| formula | symmetry | theory | result |
|---|---|---|---|
| Cl5CsTi | Imm2 | r²SCAN+rVV10 | splitting of the top two valence bands 0.07 eV |
| Br7Cr3Te | P3m1 | r²SCAN+U+rVV10 | absolute local spin moment on Cr including SOC 3.06 Bohr magnetons; absolute local spin moment on Te including SOC 0.32 Bohr magnetons |
| B2InRu5Y2 | P4/mbm | r²SCAN | mean Bader charge on yttrium atoms 1.64 e; mean Bader charge on ruthenium atoms -0.55 e; mean Bader charge on indium atoms 0.20 e; mean Bader charge on boron atoms -0.36 e |
| Sc3Rh2Ga9 | Immm | r²SCAN | real part of the dielectric function at 633 nm 6.9; imaginary dielectric function ε_2(633 nm) 28 |
| Ca5LaMg6 | Immm | r²SCAN | elastic constant C11 62.1 GPa; elastic constant C12 21.4 GPa; elastic constant C13 0.5 GPa; elastic constant C22 38.6 GPa; elastic constant C23 22.4 GPa; elastic constant C33 58.0 GPa |
| BaCo2In3 | Cmcm | r²SCAN | D(E_F) 0.57 per eV per atom |
| Al3Ti4W | P4/mmm | r²SCAN | V/N 16 Å3/atom |
| InNb10Sn3Ta2 | Pmmm | r²SCAN | DOS at the Fermi level (SOC included) 1.30 per eV per atom |
| AgMg6Rh | I4/mmm | r²SCAN | d_NN(Mg–Ag) 2.75 Å; d_NN(Mg–Rh) 2.75 Å; first-neighbor distance r(Mg–Mg) 3.03 Å |
| BaLaPdS3 | Cmcm | r²SCAN+rVV10 | number of electrons in occupied 5p states per Ba atom 6.0; normalized first moment of the occupied Ba 5p projected density of states about E_F -12.54 eV; number of electrons in occupied 5d states per La atom 1.9; number of electrons in occupied 4f states per La atom 0.2; normalized first moment of the occupied La 4f projected density of states about E_F -1.49 eV; number of electrons in occupied 4d states per Pd atom 9.1 |
| perovskite SrIrO3 | Pnma | r²SCAN | bare plasma frequency ω_pl 2.14 eV; RMS Fermi velocity 2.31 ×10⁵ m/s; ρλ 27.1 ×10⁻¹⁶ Ω m²; minimum unscreened plasma frequency 2.09 eV; largest principal plasma frequency 2.17 eV; resistivity scaling figure of merit ρλ for the best axis 26.1 ×10⁻¹⁶ Ω m² |
| BaS5Th2 | P2_1/c | r²SCAN+rVV10 | hole mass along the b-axis 0.72 mₑ; hole effective mass m_h* at 13° to the [101] axis 1.0 mₑ; hole eff. mass (22° from a) 1.3 mₑ |
| Ge2Se3SnY6 | C2/m | r²SCAN+rVV10 | unscreened intraband plasma energy 2.07 eV; minimum principal-axis bare plasma energy ħω_p,min 1.91 eV; lowest bulk plasmon energy 15.43 eV; opaque-surface solar absorptance α_sol 60 %; light transmittance τ_v of a 10 nm layer 41 %; width of the hyperbolic region 0.00 eV |
| BiLa2Sb4 | P-4m2 | r²SCAN+rVV10 | lightness in the CIE L*a*b* color space 72; CIE 1976 a* coordinate 4; CIELAB yellow-blue coordinate b* -5; C*_ab 6 |
| Pu4ZrO10 | R-3m | r²SCAN | in-plane (ab) hole effective mass 6.0 mₑ |
| Pt3ZnZr2 | P4mm | r²SCAN | lightness in the CIE L*a*b* color space 74; CIE 1976 a* coordinate -2; CIELAB yellow-blue coordinate b* 0.00; C*_ab 2 |